D023 ZrAl3 in I4/mmm (at 6 GPa) was studied in r2SCAN, where its lattice parameter along the a axis equals 3.935 angstrom, its cell length c equals 16.92 angstrom, its ρ_calc equals 4.365 g/cm3, its mean distance to the closest neighbouring atom equals 2.784 angstrom, its shortest bond length from Al to its first coordination sphere equals 2.782 angstrom and its longest Al bond length in the first coordination shell equals 2.965 angstrom. Experiment gives ZrAl3 (I4/mmm) at ambient pressure a = 3.999, c = 17.283 Å. Experiment gives ZrAl3 (tetragonal, I4/mmm) at ambient pressure a density of 4.1 g/cm³. rhombohedral CuCo in #166 was studied in r2SCAN (remark: doubtful: it includes the strain energy of another functional's geometry), where its heat of formation equals 0.1 eV atom⁻¹. LiF (lithium fluoride) was studied in HSE06, where its calculated band gap equals 11.0 eV. When it is measured, the band gap is 13.6 eV (direct). Within PBEsol, tetragonal VHfO4 in #115 is found to have a lowest optical-branch frequency at the BZ center (negative for an imaginary mode) of -152.4 1/cm. Within PBEsol, spinel hafnium(IV) nitride is found to have a lowest optical-branch frequency at the BZ center (negative for an imaginary mode) of 63.30 1/cm and a n_e − n_o of 0.000. Within PBEsol, rhombohedral Mg2GeSiO6 in #146 (ε_biax = -2.4% in the (0001) plane) is found to have a hole eff. mass (directional harmonic avg.) of 1.671 mₑ, a strain energy of 17.91 meV per atom and a half-trace of the in-plane stress tensor (compression negative) of -12.85 GPa. Within r2SCAN, RbYCr2O6 in P4/mmm (spins ferromagnetic) is found to have a net magnetic moment μ of 0.4 μ_B/atom. Fe5Co2PdNi2 in P4/mmm (+1.5% uniaxial strain along [001], other dimensions held) was studied in PBE, where its density of states N(E) averaged over approximately E_F ± 0.2 eV equals 1.192 states/eV per atom, its spin polarization near the Fermi level equals -74.78 %, its maximum spin magnetic moment on a single atom equals 2.896 μ_B and its uniaxial stress (tension positive) equals 2.962 GPa.